With PET-MAD-S 1.6 (machine-learned potential), we obtain for TlGaMgSe₂Te₂ (C2, monoclinic) (under +3% shear between [001] and [010]) a strain-induced change in total energy of 1.865 meV per atom and a shearing stress of 0.645 GPa.

Calculations on D022 Pd₃Ta (I4/mmm, tetragonal) ((001) plane strained biaxially by +3%) with revTPSS yield an average DOS within approximately ±0.2 eV of the Fermi level of 0.387 states/eV per atom, a mean Fermi velocity ⟨v_F⟩ of 5.046 10⁵ m/s, a strain-induced change in total energy of 25.54 meV per atom and a mean biaxial stress (tension positive) of 8.443 GPa.